Q: What does binary-encounter-Bethe (BEB) theory on G0W0 levels//ωB97X-D3(BJ) give for gaseous SrCl (name: strontium monochloride) (remark: not checked against measurements)?
A: The ⟨σ_ion v⟩ for Maxwellian electrons at kT_e = 2 eV is 3e-15 m³/s, the ⟨σ_ion v⟩ for Maxwellian electrons at kT_e = 3 eV is 1.1e-14 m³/s, the ⟨σ_ion v⟩ for Maxwellian electrons at kT_e = 5 eV is 3.8e-14 m³/s and the ⟨σ_ion v⟩ for Maxwellian electrons at kT_e = 10 eV is 1.1e-13 m³/s.

Q: What does binary-encounter-Bethe (BEB) theory on G0W0 levels//ωB97X-D3(BJ) give for gaseous PtBr2(CO) (name: dibromo(carbonyl)platinum) (remark: not checked against measurements)?
A: The ⟨σ_ion v⟩ for Maxwellian electrons at kT_e = 2 eV is 5.9e-16 m³/s, the ⟨σ_ion v⟩ for Maxwellian electrons at kT_e = 3 eV is 4.6e-15 m³/s, the ⟨σ_ion v⟩ for Maxwellian electrons at kT_e = 5 eV is 2.8e-14 m³/s and the ⟨σ_ion v⟩ for Maxwellian electrons at kT_e = 10 eV is 1.3e-13 m³/s.

Task: estimate the binary-encounter-Bethe (BEB) theory on G0W0 levels//ωB97X-D3(BJ) result for gaseous RhMeF (name: fluoro(methyl)rhodium) (remark: not checked against measurements).
Answer: ⟨σ_ion v⟩ for Maxwellian electrons at kT_e = 2 eV 3.7e-16 m³/s, ⟨σ_ion v⟩ for Maxwellian electrons at kT_e = 3 eV 2.8e-15 m³/s, ⟨σ_ion v⟩ for Maxwellian electrons at kT_e = 5 eV 1.7e-14 m³/s and ⟨σ_ion v⟩ for Maxwellian electrons at kT_e = 10 eV 8e-14 m³/s

Task: estimate the binary-encounter-Bethe (BEB) theory on G0W0 levels//ωB97X-D3(BJ) result for gaseous NiI2 (name: nickel diiodide) (remark: not checked against measurements).
Answer: ⟨σ_ion v⟩ for Maxwellian electrons at kT_e = 2 eV 6.3e-16 m³/s, ⟨σ_ion v⟩ for Maxwellian electrons at kT_e = 3 eV 4.7e-15 m³/s, ⟨σ_ion v⟩ for Maxwellian electrons at kT_e = 5 eV 2.7e-14 m³/s and ⟨σ_ion v⟩ for Maxwellian electrons at kT_e = 10 eV 1.2e-13 m³/s

Q: What does binary-encounter-Bethe (BEB) theory on G0W0 levels//ωB97X-D3(BJ) give for gaseous Cl2 (name: chlorine) (remark: not checked against measurements)?
A: The ⟨σ_ion v⟩ for Maxwellian electrons at kT_e = 2 eV is 1.1e-16 m³/s, the ⟨σ_ion v⟩ for Maxwellian electrons at kT_e = 3 eV is 1.1e-15 m³/s, the ⟨σ_ion v⟩ for Maxwellian electrons at kT_e = 5 eV is 8.1e-15 m³/s and the ⟨σ_ion v⟩ for Maxwellian electrons at kT_e = 10 eV is 4.6e-14 m³/s.

Task: estimate the binary-encounter-Bethe (BEB) theory on G0W0 levels//ωB97X-D3(BJ) result for gaseous Ta(OMe)5 (name: pentamethoxotantalum) (remark: not checked against measurements).
Answer: ⟨σ_ion v⟩ for Maxwellian electrons at kT_e = 2 eV 6e-16 m³/s, ⟨σ_ion v⟩ for Maxwellian electrons at kT_e = 3 eV 5.2e-15 m³/s, ⟨σ_ion v⟩ for Maxwellian electrons at kT_e = 5 eV 3.5e-14 m³/s and ⟨σ_ion v⟩ for Maxwellian electrons at kT_e = 10 eV 1.9e-13 m³/s

Task: estimate the binary-encounter-Bethe (BEB) theory on G0W0 levels//ωB97X-D3(BJ) result for gaseous MnCp(CO)2(NH3) (name: amminedicarbonyl(cyclopentadienyl)manganese) (remark: not checked against measurements).
Answer: ⟨σ_ion v⟩ for Maxwellian electrons at kT_e = 2 eV 1.5e-15 m³/s, ⟨σ_ion v⟩ for Maxwellian electrons at kT_e = 3 eV 8.1e-15 m³/s, ⟨σ_ion v⟩ for Maxwellian electrons at kT_e = 5 eV 4.1e-14 m³/s and ⟨σ_ion v⟩ for Maxwellian electrons at kT_e = 10 eV 1.9e-13 m³/s

Q: What does binary-encounter-Bethe (BEB) theory on G0W0 levels//ωB97X-D3(BJ) give for gaseous SiEt2Cl2 (name: dichlorodiethylsilane) (remark: not checked against measurements)?
A: The ⟨σ_ion v⟩ for Maxwellian electrons at kT_e = 2 eV is 3.5e-16 m³/s, the ⟨σ_ion v⟩ for Maxwellian electrons at kT_e = 3 eV is 3.5e-15 m³/s, the ⟨σ_ion v⟩ for Maxwellian electrons at kT_e = 5 eV is 2.7e-14 m³/s and the ⟨σ_ion v⟩ for Maxwellian electrons at kT_e = 10 eV is 1.5e-13 m³/s.

Task: estimate the binary-encounter-Bethe (BEB) theory on Hartree-Fock orbitals with an ωB97M-V threshold result for gaseous Mn(OH)(hfac) (name: (hexafluoroacetylacetonato)(hydroxo)manganese) (remark: not checked against measurements).
Answer: ⟨σ_ion v⟩ for Maxwellian electrons at kT_e = 2 eV 1.5e-16 m³/s, ⟨σ_ion v⟩ for Maxwellian electrons at kT_e = 3 eV 1.4e-15 m³/s, ⟨σ_ion v⟩ for Maxwellian electrons at kT_e = 5 eV 1.2e-14 m³/s and ⟨σ_ion v⟩ for Maxwellian electrons at kT_e = 10 eV 8.2e-14 m³/s

Task: estimate the binary-encounter-Bethe (BEB) theory on G0W0 levels//ωB97X-D3(BJ) result for gaseous Se(NCO)2 (name: bis(isocyanato)selenium) (remark: not checked against measurements).
Answer: ⟨σ_ion v⟩ for Maxwellian electrons at kT_e = 2 eV 2.8e-16 m³/s, ⟨σ_ion v⟩ for Maxwellian electrons at kT_e = 3 eV 2.2e-15 m³/s, ⟨σ_ion v⟩ for Maxwellian electrons at kT_e = 5 eV 1.5e-14 m³/s and ⟨σ_ion v⟩ for Maxwellian electrons at kT_e = 10 eV 8e-14 m³/s

Task: estimate the binary-encounter-Bethe (BEB) theory on G0W0 levels//ωB97X-D3(BJ) result for gaseous Ta(O)Me (name: methyloxotantalum) (remark: not checked against measurements; spin-contaminated).
Answer: ⟨σ_ion v⟩ for Maxwellian electrons at kT_e = 2 eV 8.7e-16 m³/s, ⟨σ_ion v⟩ for Maxwellian electrons at kT_e = 3 eV 4.6e-15 m³/s, ⟨σ_ion v⟩ for Maxwellian electrons at kT_e = 5 eV 2.2e-14 m³/s and ⟨σ_ion v⟩ for Maxwellian electrons at kT_e = 10 eV 9e-14 m³/s

Q: What does binary-encounter-Bethe (BEB) theory on G0W0 levels//ωB97X-D3(BJ) give for gaseous nBuSH (name: 1-butanethiol) (remark: not checked against measurements)?
A: The ⟨σ_ion v⟩ for Maxwellian electrons at kT_e = 2 eV is 4.1e-16 m³/s, the ⟨σ_ion v⟩ for Maxwellian electrons at kT_e = 3 eV is 3.3e-15 m³/s, the ⟨σ_ion v⟩ for Maxwellian electrons at kT_e = 5 eV is 2.2e-14 m³/s and the ⟨σ_ion v⟩ for Maxwellian electrons at kT_e = 10 eV is 1.1e-13 m³/s.

Task: estimate the binary-encounter-Bethe (BEB) theory on G0W0 levels//ωB97X-D3(BJ) result for gaseous InMe(hfac) (name: (hexafluoroacetylacetonato)(methyl)indium) (remark: not checked against measurements).
Answer: ⟨σ_ion v⟩ for Maxwellian electrons at kT_e = 2 eV 4.8e-16 m³/s, ⟨σ_ion v⟩ for Maxwellian electrons at kT_e = 3 eV 3.5e-15 m³/s, ⟨σ_ion v⟩ for Maxwellian electrons at kT_e = 5 eV 2.3e-14 m³/s and ⟨σ_ion v⟩ for Maxwellian electrons at kT_e = 10 eV 1.4e-13 m³/s

Q: What does binary-encounter-Bethe (BEB) theory on Hartree-Fock orbitals with an ωB97M-V threshold give for gaseous SbMe2Ph (name: dimethyl(phenyl)antimony) (remark: not checked against measurements)?
A: The ⟨σ_ion v⟩ for Maxwellian electrons at kT_e = 2 eV is 1.1e-15 m³/s, the ⟨σ_ion v⟩ for Maxwellian electrons at kT_e = 3 eV is 7e-15 m³/s, the ⟨σ_ion v⟩ for Maxwellian electrons at kT_e = 5 eV is 3.8e-14 m³/s and the ⟨σ_ion v⟩ for Maxwellian electrons at kT_e = 10 eV is 1.8e-13 m³/s.

Q: What does binary-encounter-Bethe (BEB) theory on G0W0 levels//ωB97X-D3(BJ) give for gaseous N2H4 (name: hydrazine) (remark: not checked against measurements)?
A: The ⟨σ_ion v⟩ for Maxwellian electrons at kT_e = 2 eV is 1.5e-16 m³/s, the ⟨σ_ion v⟩ for Maxwellian electrons at kT_e = 3 eV is 1.2e-15 m³/s, the ⟨σ_ion v⟩ for Maxwellian electrons at kT_e = 5 eV is 7.4e-15 m³/s and the ⟨σ_ion v⟩ for Maxwellian electrons at kT_e = 10 eV is 3.8e-14 m³/s.

Q: What does binary-encounter-Bethe (BEB) theory on Hartree-Fock orbitals with an ωB97M-V threshold give for gaseous Hf(OMe)4(thf) (name: tetramethoxo(tetrahydrofuran)hafnium) (remark: not checked against measurements)?
A: The ⟨σ_ion v⟩ for Maxwellian electrons at kT_e = 2 eV is 5.6e-16 m³/s, the ⟨σ_ion v⟩ for Maxwellian electrons at kT_e = 3 eV is 4.8e-15 m³/s, the ⟨σ_ion v⟩ for Maxwellian electrons at kT_e = 5 eV is 3.4e-14 m³/s and the ⟨σ_ion v⟩ for Maxwellian electrons at kT_e = 10 eV is 2e-13 m³/s.

Task: estimate the binary-encounter-Bethe (BEB) theory on G0W0 levels//ωB97X-D3(BJ) result for gaseous W(CO)4(py) (name: tetracarbonyl(pyridine)tungsten) (remark: not checked against measurements).
Answer: ⟨σ_ion v⟩ for Maxwellian electrons at kT_e = 2 eV 2.1e-15 m³/s, ⟨σ_ion v⟩ for Maxwellian electrons at kT_e = 3 eV 1.1e-14 m³/s, ⟨σ_ion v⟩ for Maxwellian electrons at kT_e = 5 eV 5.2e-14 m³/s and ⟨σ_ion v⟩ for Maxwellian electrons at kT_e = 10 eV 2.3e-13 m³/s

Task: estimate the binary-encounter-Bethe (BEB) theory on G0W0 levels//ωB97X-D3(BJ) result for gaseous ZrCl4 (name: zirconium tetrachloride) (remark: not checked against measurements).
Answer: ⟨σ_ion v⟩ for Maxwellian electrons at kT_e = 2 eV 2.5e-16 m³/s, ⟨σ_ion v⟩ for Maxwellian electrons at kT_e = 3 eV 2.7e-15 m³/s, ⟨σ_ion v⟩ for Maxwellian electrons at kT_e = 5 eV 2.1e-14 m³/s and ⟨σ_ion v⟩ for Maxwellian electrons at kT_e = 10 eV 1.2e-13 m³/s

Q: What does binary-encounter-Bethe (BEB) theory on G0W0 levels//ωB97X-D3(BJ) give for gaseous AlH(OiPr) (name: hydrido(isopropoxo)aluminium) (remark: not checked against measurements)?
A: The ⟨σ_ion v⟩ for Maxwellian electrons at kT_e = 2 eV is 5.4e-16 m³/s, the ⟨σ_ion v⟩ for Maxwellian electrons at kT_e = 3 eV is 3.6e-15 m³/s, the ⟨σ_ion v⟩ for Maxwellian electrons at kT_e = 5 eV is 2.1e-14 m³/s and the ⟨σ_ion v⟩ for Maxwellian electrons at kT_e = 10 eV is 1e-13 m³/s.

Q: What does binary-encounter-Bethe (BEB) theory on G0W0 levels//ωB97X-D3(BJ) give for gaseous RuClBr2 (name: dibromochlororuthenium) (remark: not checked against measurements)?
A: The ⟨σ_ion v⟩ for Maxwellian electrons at kT_e = 2 eV is 5.1e-16 m³/s, the ⟨σ_ion v⟩ for Maxwellian electrons at kT_e = 3 eV is 4.3e-15 m³/s, the ⟨σ_ion v⟩ for Maxwellian electrons at kT_e = 5 eV is 2.7e-14 m³/s and the ⟨σ_ion v⟩ for Maxwellian electrons at kT_e = 10 eV is 1.3e-13 m³/s.

Task: estimate the binary-encounter-Bethe (BEB) theory on Hartree-Fock orbitals with an ωB97M-V threshold result for gaseous SeMe(OSiMe3) (name: methyl(trimethylsiloxo)selenium) (remark: not checked against measurements).
Answer: ⟨σ_ion v⟩ for Maxwellian electrons at kT_e = 2 eV 6.5e-16 m³/s, ⟨σ_ion v⟩ for Maxwellian electrons at kT_e = 3 eV 4.4e-15 m³/s, ⟨σ_ion v⟩ for Maxwellian electrons at kT_e = 5 eV 2.7e-14 m³/s and ⟨σ_ion v⟩ for Maxwellian electrons at kT_e = 10 eV 1.4e-13 m³/s

Q: What does binary-encounter-Bethe (BEB) theory on G0W0 levels//ωB97X-D3(BJ) give for gaseous InMe2(AsH3) (name: (arsine)dimethylindium) (remark: not checked against measurements)?
A: The ⟨σ_ion v⟩ for Maxwellian electrons at kT_e = 2 eV is 1.4e-15 m³/s, the ⟨σ_ion v⟩ for Maxwellian electrons at kT_e = 3 eV is 7.3e-15 m³/s, the ⟨σ_ion v⟩ for Maxwellian electrons at kT_e = 5 eV is 3.4e-14 m³/s and the ⟨σ_ion v⟩ for Maxwellian electrons at kT_e = 10 eV is 1.4e-13 m³/s.

Task: estimate the binary-encounter-Bethe (BEB) theory on Hartree-Fock orbitals with an ωB97M-V threshold result for gaseous WHEt5 (name: pentaethylhydridotungsten) (remark: not checked against measurements).
Answer: ⟨σ_ion v⟩ for Maxwellian electrons at kT_e = 2 eV 8.3e-16 m³/s, ⟨σ_ion v⟩ for Maxwellian electrons at kT_e = 3 eV 6.6e-15 m³/s, ⟨σ_ion v⟩ for Maxwellian electrons at kT_e = 5 eV 4.4e-14 m³/s and ⟨σ_ion v⟩ for Maxwellian electrons at kT_e = 10 eV 2.3e-13 m³/s

Q: What does binary-encounter-Bethe (BEB) theory on G0W0 levels//ωB97X-D3(BJ) give for gaseous TiCl3(NC4H8) (name: trichloro(pyrrolidino)titanium) (remark: not checked against measurements)?
A: The ⟨σ_ion v⟩ for Maxwellian electrons at kT_e = 2 eV is 5.1e-16 m³/s, the ⟨σ_ion v⟩ for Maxwellian electrons at kT_e = 3 eV is 4.8e-15 m³/s, the ⟨σ_ion v⟩ for Maxwellian electrons at kT_e = 5 eV is 3.4e-14 m³/s and the ⟨σ_ion v⟩ for Maxwellian electrons at kT_e = 10 eV is 1.8e-13 m³/s.

Q: What does binary-encounter-Bethe (BEB) theory on G0W0 levels//ωB97X-D3(BJ) give for gaseous SnH2(OH2) (name: aquadihydridotin) (remark: not checked against measurements)?
A: The ⟨σ_ion v⟩ for Maxwellian electrons at kT_e = 2 eV is 7.8e-16 m³/s, the ⟨σ_ion v⟩ for Maxwellian electrons at kT_e = 3 eV is 4.4e-15 m³/s, the ⟨σ_ion v⟩ for Maxwellian electrons at kT_e = 5 eV is 2.1e-14 m³/s and the ⟨σ_ion v⟩ for Maxwellian electrons at kT_e = 10 eV is 7.9e-14 m³/s.

Task: estimate the binary-encounter-Bethe (BEB) theory on G0W0 levels//ωB97X-D3(BJ) result for gaseous Mo(MeCp)(CO)2 (name: dicarbonyl(methylcyclopentadienyl)molybdenum) (remark: not checked against measurements).
Answer: ⟨σ_ion v⟩ for Maxwellian electrons at kT_e = 2 eV 1.9e-15 m³/s, ⟨σ_ion v⟩ for Maxwellian electrons at kT_e = 3 eV 9.9e-15 m³/s, ⟨σ_ion v⟩ for Maxwellian electrons at kT_e = 5 eV 4.8e-14 m³/s and ⟨σ_ion v⟩ for Maxwellian electrons at kT_e = 10 eV 2.1e-13 m³/s

Task: estimate the binary-encounter-Bethe (BEB) theory on G0W0 levels//ωB97X-D3(BJ) result for gaseous Hf(O)H2 (name: dihydridooxohafnium) (remark: not checked against measurements).
Answer: ⟨σ_ion v⟩ for Maxwellian electrons at kT_e = 2 eV 2.6e-16 m³/s, ⟨σ_ion v⟩ for Maxwellian electrons at kT_e = 3 eV 2.1e-15 m³/s, ⟨σ_ion v⟩ for Maxwellian electrons at kT_e = 5 eV 1.3e-14 m³/s and ⟨σ_ion v⟩ for Maxwellian electrons at kT_e = 10 eV 6.1e-14 m³/s

Task: estimate the binary-encounter-Bethe (BEB) theory on G0W0 levels//ωB97X-D3(BJ) result for gaseous Si(vinyl)F (name: fluoro(vinyl)silicon) (remark: not checked against measurements).
Answer: ⟨σ_ion v⟩ for Maxwellian electrons at kT_e = 2 eV 3e-16 m³/s, ⟨σ_ion v⟩ for Maxwellian electrons at kT_e = 3 eV 2.2e-15 m³/s, ⟨σ_ion v⟩ for Maxwellian electrons at kT_e = 5 eV 1.3e-14 m³/s and ⟨σ_ion v⟩ for Maxwellian electrons at kT_e = 10 eV 6.6e-14 m³/s

Task: estimate the binary-encounter-Bethe (BEB) theory on Hartree-Fock orbitals with an ωB97M-V threshold result for gaseous La(NEtMe)2(OH) (name: bis(ethylmethylamido)(hydroxo)lanthanum) (remark: not checked against measurements).
Answer: ⟨σ_ion v⟩ for Maxwellian electrons at kT_e = 2 eV 1.3e-15 m³/s, ⟨σ_ion v⟩ for Maxwellian electrons at kT_e = 3 eV 7.6e-15 m³/s, ⟨σ_ion v⟩ for Maxwellian electrons at kT_e = 5 eV 4.1e-14 m³/s and ⟨σ_ion v⟩ for Maxwellian electrons at kT_e = 10 eV 2e-13 m³/s

Task: estimate the binary-encounter-Bethe (BEB) theory on G0W0 levels//ωB97X-D3(BJ) result for gaseous AuCl (name: gold monochloride) (remark: not checked against measurements).
Answer: ⟨σ_ion v⟩ for Maxwellian electrons at kT_e = 2 eV 3e-16 m³/s, ⟨σ_ion v⟩ for Maxwellian electrons at kT_e = 3 eV 2.5e-15 m³/s, ⟨σ_ion v⟩ for Maxwellian electrons at kT_e = 5 eV 1.6e-14 m³/s and ⟨σ_ion v⟩ for Maxwellian electrons at kT_e = 10 eV 7.8e-14 m³/s

Q: What does binary-encounter-Bethe (BEB) theory on G0W0 levels//ωB97X-D3(BJ) give for gaseous SbCl2(OtBu) (name: (tert-butoxo)dichloroantimony) (remark: not checked against measurements)?
A: The ⟨σ_ion v⟩ for Maxwellian electrons at kT_e = 2 eV is 4.6e-16 m³/s, the ⟨σ_ion v⟩ for Maxwellian electrons at kT_e = 3 eV is 4.3e-15 m³/s, the ⟨σ_ion v⟩ for Maxwellian electrons at kT_e = 5 eV is 3.1e-14 m³/s and the ⟨σ_ion v⟩ for Maxwellian electrons at kT_e = 10 eV is 1.7e-13 m³/s.

Q: What does binary-encounter-Bethe (BEB) theory on G0W0 levels//ωB97X-D3(BJ) give for gaseous ZrCl2(OEt) (name: dichloro(ethoxo)zirconium) (remark: not checked against measurements)?
A: The ⟨σ_ion v⟩ for Maxwellian electrons at kT_e = 2 eV is 6.6e-16 m³/s, the ⟨σ_ion v⟩ for Maxwellian electrons at kT_e = 3 eV is 4.6e-15 m³/s, the ⟨σ_ion v⟩ for Maxwellian electrons at kT_e = 5 eV is 2.8e-14 m³/s and the ⟨σ_ion v⟩ for Maxwellian electrons at kT_e = 10 eV is 1.4e-13 m³/s.